DFT results

Task: estimate the DFT-PBEsol result for C15 V2Hf ((001) biaxial strain, ε = +2%).
Answer: N(E) within ~0.2 eV of EF 2.067 states/eV per atom, strain energy per atom 1.362 meV per atom and avg. in-plane stress (+ = tension) 1.105 GPa

Task: estimate the optB86b-vdW result for Ir3LaGe2 (#191).
Answer: N(E) within ~0.2 eV of EF 0.345 states/eV per atom

Q: What does PBE+D3(BJ) give for HfWS2Se2 (#156)?
A: The N(E) within ~0.2 eV of EF is 0.168 states/eV per atom.

Task: estimate the LAK result for NiPtIr2Si4 (#6) (+2.4% [100] uniaxial strain).
Answer: N(E) within ~0.2 eV of EF 0.261 states/eV per atom, strain energy per atom 7.064 meV per atom and σ_uniaxial (tensile > 0) 6.243 GPa